NbH_ads → Nb_ads + H_ads on NbSi2(10-12), Si-terminated; RPBE//rev-vdW-DF2 (remark: the surface itself rearranges); activation energy from the adsorbed reactant 0.28 eV
decomposition CH2CHC* → CHCHC* + H* over Si-terminated PtSi(011), indexed with b < a < c; optB88-vdW//rev-vdW-DF2 (remark: the same calculation in rev-vdW-DF2 missed its lab check); activation energy from the adsorbed reactant 1.53 eV